Calculated properties

trigonal titanium vanadium gallium carbide TiVGaC [P-3m1, #164] was studied in r²SCAN, where its compression modulus equals 169 GPa. Within r²SCAN, orthorhombic AlSiCN [Pmn2$_{1}$, #31] is found to have a compression modulus of 218 GPa. tetragonal Cr$_{2}$TeO$_{6}$ [P4$_{2}$/mnm, #136] was studied in r²SCAN, where its compression modulus equals 223 GPa. Within r²SCAN, hexagonal Cr-Ir compound CrIr$_{3}$ [P-6m2, #187] is found to have a compression modulus of 288 GPa. Within r²SCAN, rhombohedral zirconium nitride Zr$_{6}$N [R-3, #148] is found to have a compression modulus of 113 GPa. Within r²SCAN, monoclinic La-Pt-Ga compound La$_{3}$Pt$_{8}$Ga$_{3}$ [C2/m, #12] is found to have a compression modulus of 129 GPa. tetragonal ytterbium nickel phosphide YbNi$_{4}$P$_{2}$ [P4$_{2}$/mnm, #136] was studied in r²SCAN, where its compression modulus equals 175 GPa. Within r2SCAN+rVV10, tetragonal Ba-Ca-Bi compound BaCaBi [I4/mmm, #139] is found to have a compression modulus of 30 GPa.